[HSE] monoclinic Cu2CdGeSe3S (010) (space group Cm), outermost layer half a layer of CuSe, subsurface CuSe, from the bulk band edges: ionisation energy = 5.97 eV
[r²SCAN+U] BaYFe2O5 (space group P4/mmm), (112) surface, ending in Fe over 2 O: energy of the lowest unoccupied surface state below the CBM = 0.16 eV, direction-averaged surface stress (tensile positive) = -0.6 N/m
[r²SCAN] monoclinic MgNbF6 (021) (space group C2/m), outermost layer half a layer of F, subsurface half a layer of Mg, F, half a layer of F and Nb: γ_surf = 0.53 J/m²
[r²SCAN] tetragonal NdRu2P2 (103) (space group I4/mmm), outermost layer Ru, subsurface P: γ_surf = 1.38 J/m²
[HSE] orthorhombic CdZn4Se4S (space group Imm2), Zn-site vacancy, site 4d at 0 0.2 0.02 (remark: further charges may be stable): (+2/0) charge transition level above the VBM = 0.43 eV, (+2/0) charge transition level below the CBM = 1.87 eV, (0/-1) charge transition level above the VBM = 0.80 eV, (0/-1) charge transition level below the CBM = 1.50 eV, (-1/-2) charge transition level above the VBM = 0.83 eV, (-1/-2) charge transition level below the CBM = 1.47 eV
[r²SCAN] NbRhIr2 (space group P4/mmm), (100) surface, ending in half a plane of RhIr over NbIr: direction-averaged surface stress (tensile positive) = 2.2 N/m
[r²SCAN] monoclinic La5Sn2O12 (100) (space group C2/m), outermost layer 2 O, subsurface 2 O and 2 La: WF = 6.23 eV
[r²SCAN with HSE06 band edges] triclinic IrP3O9 (space group P-1), O-site vacancy, site 2i at 0.33 0.88 0.07 (remark: further charges may be stable): no-phonon line energy for hole trapping by the defect in charge state -1 = 3.10 eV, dFC (hole capture, initial charge state -1) = 1.62 eV, avg. phonon energy (h⁺ capture at q = -1) = 59 meV, lower limit of the Huang-Rhys parameter for hole capture at q = -1 = 27.4, classical barrier for nonradiative hole capture in charge state -1 = 0.34 eV, free-to-bound emission peak (radiative hole capture, initial q = -1) = 1.48 eV